## ordered W0.25Mo0.75Se2 [Pmm2]
HSE06@PBE results
theoretical bandgap: 1.3 eV